At the r2SCAN+rVV10 level, the Wulff shape of β (C2/m) Ga2O3 (bare, built from the faces (-201), (001), (010), (100)) (remark: not checked against measurements) shows a (100) facet share of the total surface area of 43 %, a (001) facet share of the total surface area of 9 %, a (-201) facet share of the total surface area of 24 % and a (010) facet share of the total surface area of 24 %.
At the r2SCAN+rVV10 level, the Wulff shape of θ (C2/m) Al2O3 (with water at a chemical potential of -1.0 eV from a free molecule's energy at 0 K, built from the faces (-201), (001), (010), (100)) (remark: not checked against measurements) shows a (100) facet share of the total surface area of 18 %, a (001) facet share of the total surface area of 29 %, a (-201) facet share of the total surface area of 27 % and a (010) facet share of the total surface area of 26 %.